First-principles data

Ca3Bi3As2PSe2S (space group P1) by AM05 (remark: doubtful: it includes the strain energy of another functional's geometry) => formation energy per atom -0.93 eV/atom
Sc2NiAl4Ge2 (space group I4/mmm) by HSE06 (remark: doubtful: it includes the strain energy of another functional's geometry) => formation energy per atom -0.64 eV/atom
Ru4NiAl5 (space group P4/mmm) by r2SCAN => formation energy per atom -0.73 eV/atom
La4AlGa3 (space group C2/m) by LDA (remark: doubtful: it includes the strain energy of another functional's geometry) => formation energy per atom -0.54 eV/atom
orthorhombic BaRu<sub>2</sub>O<sub>6</sub> (space group Pbam) by r2SCAN+D3(BJ)-ATM => formation energy per atom -1.57 eV/atom
cubic Sc<sub>6</sub>In<sub>2</sub>O (space group Fm-3m) by LDA (remark: doubtful: it includes the strain energy of another functional's geometry) => formation energy per atom -1.10 eV/atom
Sb2SSeI2 (space group Pm), sheet, 1 layer by rVV10 => formation energy per atom -0.42 eV/atom
orthorhombic BaMnRhAsP (space group C222<sub>1</sub>) by PET-OMat-S (machine-learned potential) => formation energy per atom -0.81 eV/atom